DFT results

## Sn<sub>2</sub>P<sub>2</sub>S<sub>6</sub> [R-3]
r²SCAN+rVV10 results
volumetric mass density: 3.39 g cm⁻³
energy above the convex hull of competing phases: 65 meV per atom
cohesion energy: 3.61 eV/atom
observed: Sn2P2S6 (monoclinic, first modification): density 3.55 g/cm³ (X-ray density)

## AuAsSe [Cm]
r²SCAN results
volumetric mass density: 8.93 g cm⁻³
cohesion energy: 2.96 eV/atom
N(E<sub>F</sub>): 0.17 per eV per atom

## Ba<sub>2</sub>NiTiO<sub>6</sub> [R-3m]
r²SCAN+rVV10 results
volumetric mass density: 6.28 g cm⁻³
cohesion energy: 5.84 eV/atom

## KSnF<sub>3</sub> [P-1]
r²SCAN results
volumetric mass density: 3.83 g cm⁻³
energy above the convex hull of competing phases: -21 meV per atom
cohesion energy: 4.06 eV/atom

## Ca5CuBi3 [P63/mcm]
r²SCAN+rVV10 results
volumetric mass density: 5.69 g cm⁻³
cohesion energy: 3.40 eV/atom
N(E<sub>F</sub>): 0.059 per eV per atom

## Au<sub>9</sub>Cd<sub>2</sub> [P-1]
r²SCAN results
volumetric mass density: 16.85 g cm⁻³
energy above the convex hull of competing phases: 1 meV per atom
cohesion energy: 3.11 eV/atom
N(E<sub>F</sub>): 0.27 per eV per atom

## LiScIn2Cl6 [Fm-3m]
r²SCAN+rVV10 results
volumetric mass density: 3.36 g cm⁻³
energy above the convex hull of competing phases: 5 meV per atom
cohesion energy: 3.74 eV/atom

## Zr<sub>2</sub>TiN<sub>3</sub> [Immm]
r²SCAN results
volumetric mass density: 6.68 g cm⁻³
N(E<sub>F</sub>): 0.383 per eV per atom

## 1T-SnSeS
r²SCAN+rVV10 results
volumetric mass density: 5.15 g cm⁻³
energy above the convex hull of competing phases: 14 meV per atom
cohesion energy: 3.55 eV/atom

## PbBeO<sub>2</sub> [C222<sub>1</sub>]
r²SCAN results
volumetric mass density: 7.26 g cm⁻³
energy above the convex hull of competing phases: 255 meV per atom

## HfNiGe [Pnma], no spin
r²SCAN results
volumetric mass density: 11.33 g cm⁻³
cohesion energy: 5.73 eV/atom
N(E<sub>F</sub>): 0.123 per eV per atom

## RbZn<sub>2</sub>ScS<sub>4</sub> [P-3m1]
r²SCAN results
volumetric mass density: 3.67 g cm⁻³
energy above the convex hull of competing phases: 44 meV per atom
cohesion energy: 3.90 eV/atom

## Mg<sub>2</sub>PtSi [P6<sub>3</sub>/mmc]
r²SCAN results
volumetric mass density: 6.69 g cm⁻³
energy above the convex hull of competing phases: -12 meV per atom
cohesion energy: 4.11 eV/atom
N(E<sub>F</sub>): 0.20 per eV per atom

## BaPd2Ge2 [I4/mmm]
r²SCAN results
volumetric mass density: 7.38 g cm⁻³
energy above the convex hull of competing phases: 29 meV per atom
cohesion energy: 4.29 eV/atom
N(E<sub>F</sub>): 0.55 per eV per atom

## ScHfTi<sub>2</sub>N<sub>4</sub> [P4/mmm]
r²SCAN results
volumetric mass density: 7.41 g cm⁻³
energy above the convex hull of competing phases: 57 meV per atom
cohesion energy: 6.83 eV/atom
N(E<sub>F</sub>): 0.37 per eV per atom

## In<sub>2</sub>SeS [R-3m]
GGA-PBE results
volumetric mass density: 5.77 g cm⁻³
energy above the convex hull of competing phases: 114 meV per atom
cohesion energy: 2.99 eV/atom
N(E<sub>F</sub>): 0.54 per eV per atom

## Sr<sub>4</sub>BN<sub>3</sub>F<sub>2</sub> [R-3m]
r²SCAN+rVV10 results
volumetric mass density: 4.11 g cm⁻³
energy above the convex hull of competing phases: 83 meV per atom
cohesion energy: 5.04 eV/atom

## La2YbRh2 [Cmmm]
r²SCAN results
volumetric mass density: 8.19 g cm⁻³
energy above the convex hull of competing phases: 68 meV per atom
cohesion energy: 4.78 eV/atom
N(E<sub>F</sub>): 0.93 per eV per atom

## NaBaAu<sub>4</sub> [F-43m]
r²SCAN results
volumetric mass density: 11.63 g cm⁻³
energy above the convex hull of competing phases: 93 meV per atom
cohesion energy: 3.31 eV/atom
N(E<sub>F</sub>): 0.63 per eV per atom

## Na2TlAgBr4 [P4/mmm]
r²SCAN results
volumetric mass density: 4.82 g cm⁻³
energy above the convex hull of competing phases: 84 meV per atom
cohesion energy: 2.74 eV/atom

## CsNa<sub>2</sub>Bi [R-3m]
GGA-PBE results
volumetric mass density: 3.78 g cm⁻³
energy above the convex hull of competing phases: 9 meV per atom
cohesion energy: 1.72 eV/atom
N(E<sub>F</sub>): 0.01 per eV per atom

## Hf<sub>3</sub>B<sub>2</sub>N<sub>2</sub> [R3m]
r²SCAN results
volumetric mass density: 12.60 g cm⁻³
cohesion energy: 7.32 eV/atom
N(E<sub>F</sub>): 0.169 per eV per atom

## MoReGa<sub>5</sub>Ge [Cmmm]
r²SCAN results
volumetric mass density: 7.77 g cm⁻³
energy above the convex hull of competing phases: 91 meV per atom
cohesion energy: 3.97 eV/atom
N(E<sub>F</sub>): 0.44 per eV per atom

## TlYSnCl6 [P3]
r²SCAN+rVV10 results
volumetric mass density: 4.69 g cm⁻³
cohesion energy: 3.88 eV/atom